With DFT-r2SCAN, we obtain for YMg3Zn8 [No. 156] an unscreened Drude plasma energy of 4.27 eV, a lowest unscreened intraband plasma energy over electric-field directions of 3.83 eV, a lowest plasmon excitation energy of 12.20 eV, a Q_LSP (−ε′/ε″) at 633 nm of 0.48, an αs (opaque sample) of 29 % and a visible light transmittance of a 10 nm film of 14 %.

Calculations on ScGe3 [Pm-3m] with DFT-r2SCAN yield an unscreened Drude plasma energy of 8.57 eV, a lowest plasmon excitation energy of 16.65 eV, a Q_LSP (−ε′/ε″) at 633 nm of 0.81, an αs (opaque sample) of 23 %, a visible light transmittance of a 10 nm film of 13 % and a mean imaginary part of the interband dielectric function from 800 to 2500 nm of 48.

Calculations on Y4AsTe2Se [No. 10] with r²SCAN+rVV10 yield an unscreened Drude plasma energy of 3.50 eV, a lowest unscreened intraband plasma energy over electric-field directions of 2.69 eV, a lowest plasmon excitation energy of 16.37 eV, a Q_LSP (−ε′/ε″) at 633 nm of 0.03, an αs (opaque sample) of 54 % and a visible light transmittance of a 10 nm film of 64 %.

With DFT-r2SCAN, we obtain for La3Pt4Au2 [No. 12] an unscreened Drude plasma energy of 3.32 eV, a lowest unscreened intraband plasma energy over electric-field directions of 2.55 eV, a lowest plasmon excitation energy of 11.37 eV, an αs (opaque sample) of 49 %, a visible light transmittance of a 10 nm film of 25 % and a bandwidth of hyperbolic dispersion of 0.00 eV.

Calculations on Zr3Mo [No. 44] with DFT-r2SCAN yield an unscreened Drude plasma energy of 4.45 eV, a lowest unscreened intraband plasma energy over electric-field directions of 3.49 eV, a lowest plasmon excitation energy of 10.19 eV, an αs (opaque sample) of 38 %, a visible light transmittance of a 10 nm film of 21 % and a bandwidth of hyperbolic dispersion of 0.00 eV.

With DFT-r2SCAN, we obtain for Ti5GeSb2 [No. 140] an unscreened Drude plasma energy of 2.39 eV, a lowest unscreened intraband plasma energy over electric-field directions of 1.93 eV, a lowest plasmon excitation energy of 18.74 eV, an αs (opaque sample) of 47 %, a visible light transmittance of a 10 nm film of 32 % and a bandwidth of hyperbolic dispersion of 0.00 eV.

Calculations on Hf4Zr3Ti [No. 25] with DFT-r2SCAN yield an unscreened Drude plasma energy of 2.88 eV, a lowest unscreened intraband plasma energy over electric-field directions of 2.68 eV, a lowest plasmon excitation energy of 7.99 eV, a Q_LSP (−ε′/ε″) at 633 nm of 0.03, an αs (opaque sample) of 40 % and a visible light transmittance of a 10 nm film of 17 %.

Calculations on SrAu4As2 [No. 136] with DFT-r2SCAN yield an unscreened Drude plasma energy of 3.70 eV, a lowest unscreened intraband plasma energy over electric-field directions of 3.07 eV, a lowest plasmon excitation energy of 12.11 eV, an αs (opaque sample) of 47 %, a visible light transmittance of a 10 nm film of 27 % and a bandwidth of hyperbolic dispersion of 0.00 eV.

Calculations on TiTaPd2 [No. 123] with DFT-r2SCAN yield an unscreened Drude plasma energy of 5.48 eV, a lowest unscreened intraband plasma energy over electric-field directions of 4.92 eV, a lowest plasmon excitation energy of 12.59 eV, a Q_LSP (−ε′/ε″) at 633 nm of 0.62, an αs (opaque sample) of 35 % and a visible light transmittance of a 10 nm film of 29 %.

With DFT-r2SCAN, we obtain for Ca3Ag2Ga4 [No. 12] an unscreened Drude plasma energy of 3.75 eV, a lowest unscreened intraband plasma energy over electric-field directions of 2.79 eV, a lowest plasmon excitation energy of 12.39 eV, a Q_LSP (−ε′/ε″) at 633 nm of 0.41, an αs (opaque sample) of 39 % and a visible light transmittance of a 10 nm film of 22 %.

With DFT-r2SCAN, we obtain for Ni2NbGa [P63/mmc] an unscreened Drude plasma energy of 2.56 eV, a lowest unscreened intraband plasma energy over electric-field directions of 2.01 eV, a lowest plasmon excitation energy of 15.65 eV, an αs (opaque sample) of 46 %, a visible light transmittance of a 10 nm film of 12 % and a bandwidth of hyperbolic dispersion of 0.00 eV.

Calculations on LaRhGa2 [No. 63] with DFT-r2SCAN yield an unscreened Drude plasma energy of 3.92 eV, a lowest unscreened intraband plasma energy over electric-field directions of 3.81 eV, a lowest plasmon excitation energy of 13.69 eV, a Q_LSP (−ε′/ε″) at 633 nm of 0.03, an αs (opaque sample) of 43 % and a visible light transmittance of a 10 nm film of 24 %.

With DFT-r2SCAN, we obtain for Fe3Ni4Al [No. 139] an unscreened Drude plasma energy of 6.10 eV, a lowest plasmon excitation energy of 12.92 eV, a Q_LSP (−ε′/ε″) at 633 nm of 0.03, an αs (opaque sample) of 36 %, a visible light transmittance of a 10 nm film of 19 % and a bandwidth of hyperbolic dispersion of 0.00 eV.

With DFT-r2SCAN, we obtain for Hf5CuSn3 [No. 193] an unscreened Drude plasma energy of 2.88 eV, a lowest unscreened intraband plasma energy over electric-field directions of 2.14 eV, a lowest plasmon excitation energy of 16.20 eV, an αs (opaque sample) of 48 %, a visible light transmittance of a 10 nm film of 27 % and a bandwidth of hyperbolic dispersion of 0.00 eV.

Calculations on BaPtAgBi2 [No. 129] with r²SCAN+rVV10 yield an unscreened Drude plasma energy of 3.55 eV, a lowest unscreened intraband plasma energy over electric-field directions of 2.52 eV, a lowest plasmon excitation energy of 10.96 eV, an αs (opaque sample) of 48 %, a visible light transmittance of a 10 nm film of 33 % and a bandwidth of hyperbolic dispersion of 0.00 eV.

Calculations on TiMo3Ga2C2 [No. 156] with DFT-r2SCAN yield an unscreened Drude plasma energy of 4.11 eV, a lowest unscreened intraband plasma energy over electric-field directions of 1.44 eV, a lowest plasmon excitation energy of 21.23 eV, an αs (opaque sample) of 45 %, a visible light transmittance of a 10 nm film of 23 % and a bandwidth of hyperbolic dispersion of 0.16 eV.